Computed values

We ran r²SCAN on LiYSiO4 (P21/c) and found that its modulus of elasticity in shear is 57.3 GPa, its Young's modulus of elasticity is 148 GPa, its ν is 0.29, its theoretical density is 3.76 g/cm3, its bulk modulus (K) is 119 GPa and its universal anisotropy index A^U is 0.25.
We ran r2SCAN+rVV10 on Ba2GeBiAs (P21/m, No. 11) and found that its E_f is -0.9 eV/atom.
We ran r²SCAN on LaAg2Al3 (P6/mmm) (remark: metallic, and in good metals electrons carry most of the heat) and found that its electronic thermal conductivity κe at 300 K estimated using the Wiedemann-Franz law is 42 W/m·K, its ratio of bulk to shear moduli (K/G) is 1.72, its longitudinal speed of sound is 5.12 km s⁻¹, its transverse sound velocity is 2.93 km s⁻¹, its average sound velocity is 3.26 km s⁻¹, its Debye temperature TD is 358 K and its minimal lattice thermal conductivity (k_min) is 0.83 W/m·K.
When Li3YSc2Se6 (C2/m) is calculated with r²SCAN, the density of states effective mass for electrons is 1.3 m_0, the Nc at 300 K is 3.8e+19 cm^-3, the energy offset of the second conduction band from the first is 0.29 eV, the effective hole mass is 0.79 m_0, the density-of-states mass md* for holes is 2.2 m_0 and the Nv at 300 K is 8.1e+19 cm^-3.
We ran r²SCAN on PmPdSbO6 (P-31c, No. 163) and found that its conduction-band effective mass is 3.00 m_0.
We ran r²SCAN on Fe13Co2 (C2/m) and found that its E_f is -0.1 eV/atom.
When the calcium magnesium sulfide Ca2MgS3 (P-3m1, No. 164) is calculated with r²SCAN, the in-plane (ab) hole effective mass is 1.2 m_0 and the hole effective mass along c is 0.50 m_0.
We ran r2SCAN+U on Ni2Fe3Nb(PO4)6 (R3) and found that its density of states effective mass for electrons is 7.0 m_0, its Nc at 300 K is 4.7e+20 cm^-3, its splitting between the lowest CB and the next like-spin CB is 0.01 eV, its energy of the opposite-spin conduction band minimum above the CBM is 0.20 eV, its effective hole mass is 3.9 m_0 and its density-of-states mass md* for holes is 4.0 m_0.
When VCl2F (C2/m) is calculated with r2SCAN+U+rVV10, the cell volume per atom is 19 A^3/atom.
When the palladium zinc selenide Pd8Zn2Se (Immm, No. 71) is calculated with r²SCAN, the electron occupation of the 4d subshell per palladium atom is 9.4, the occupied Pd 4d band centre relative to EF is -2.67 eV, the electron occupation of the 3d subshell per zinc atom is 10, the occupied Zn 3d band centre relative to EF is -6.97 eV, the electron occupation of the 4p subshell per selenium atom is 4.2 and the occupied Se 4p band centre relative to EF is -5.72 eV.
We ran r2SCAN+rVV10 on Sr2ZnSbP (P21/m, No. 11) and found that its conduction-band effective mass is 0.63 m_0.
We ran r2SCAN+U on the barium yttrium molybdenum oxide Ba3YMo2O9 (Cm, No. 8) and found that its cell volume per atom is 14 A^3/atom.
When Au3Zn5 intermetallic (C2/m, No. 12) is calculated with r²SCAN, the cell volume per atom is 16 A^3/atom.
We ran HSE06 on TlNpBr5 (C2/c) and found that its calculated minimum direct band gap is 2.57 eV.
When the gadolinium technetium oxide Gd6TcO12 (R-3, No. 148) is calculated with HSE06, the calculated minimum direct band gap is 1.62 eV.
We ran r²SCAN on Ca2SiO3(OH)2 (Pbca, No. 61) and found that its effective electron mass in the a direction is 0.47 m_0, its effective electron mass in the c direction is 0.49 m_0 and its electron effective mass along b is 0.51 m_0.
We ran r²SCAN on Sr3Au2 (R-3) and found that its small-sphere absorption in water over the 400–700 nm range is 59 μm²/μm³ and its small-sphere absorption in water over the 700–1350 nm range is 6.1 μm²/μm³.
When SmGa intermetallic (Cmcm, No. 63) is calculated with r²SCAN, the ρλ figure of merit along the worst transport axis is 28.4 ×10⁻¹⁶ Ω m² and the current spin polarization is 26 %.
We ran r2SCAN+rVV10 on Y8GeBi3Te4 (R-3m, No. 166) and found that its average net Bader charge per Y atom is 1.69 e, its average net Bader charge per Ge atom is -2.22 e, its average net Bader charge per Bi atom is -1.77 e and its average net Bader charge per Te atom is -1.50 e.
We ran r²SCAN on Sc4CBiSb (Cmcm, No. 63) (remark: metallic, and in good metals electrons carry most of the heat) and found that its ratio of bulk to shear moduli (K/G) is 1.78, its longitudinal speed of sound is 4.87 km s⁻¹, its transverse sound velocity is 2.76 km s⁻¹, its average sound velocity is 3.07 km s⁻¹, its Debye temperature TD is 329 K and its minimal lattice thermal conductivity (k_min) is 0.75 W/m·K.
When the lithium gallium iodide LiGaI3 (P21/m, No. 11) is calculated with r2SCAN+rVV10, the modulus of elasticity in shear is 9.4 GPa, the Young's modulus of elasticity is 23.5 GPa, the ν is 0.24, the theoretical density is 4.52 g/cm3, the bulk modulus (K) is 15.2 GPa and the universal anisotropy index A^U is 0.12.
We ran r²SCAN on the hafnium titanium palladium antimonide HfTi2Pd4Sb4 (I-42m, No. 121) and found that its modulus of elasticity in shear is 41.7 GPa, its Young's modulus of elasticity is 112 GPa, its ν is 0.34, its theoretical density is 8.27 g/cm3, its bulk modulus (K) is 116 GPa and its universal anisotropy index A^U is 0.42.
When the thallium copper thorium selenide Tl2Cu2ThSe4 (C2/m, No. 12) is calculated with r2SCAN+rVV10 shifted to the HSE06 gap, the calculated onset energy in excess of the band gap Eg is 0.27 eV, the E_onset (direct absorption, α = 10/μm) is 2.72 eV, the α_dir(589 nm) is 1.5 per μm and the ideal PCE at 0.5 μm absorber thickness (direct transitions only) is 18.5 %.
We ran r2SCAN+rVV10 on C13H17BrCl2N2OPtS (P-1) and found that its average net Bader charge per N atom is -1.32 e, its average net Bader charge per H atom is 0.09 e, its average net Bader charge per Pt atom is 0.46 e, its average net Bader charge per C atom is 0.14 e, its average net Bader charge per O atom is -1.35 e and its average net Bader charge per S atom is 1.41 e.